Simulation summary

At the r2SCAN level, the neutral Hf vacancy (VHf) (site 2 of 2) in Hf3ZrRu4 (space group No. 47) (calculated in a cell of 32 atoms) shows an average outward relaxation of the first-neighbor shell around the defect of 0.068 Å and a maximum atomic displacement in the host lattice of 0.148 Å. According to r2SCAN+D3(BJ), a neutral Ga antisite on the Te site (GaTe) (site 1 of 4) in InGa3Te2Se2 (space group No. 156) (calculated in a cell of 48 atoms) has an average outward relaxation of the first-neighbor shell around the defect of -0.018 Å and a maximum atomic displacement in the host lattice of 0.110 Å.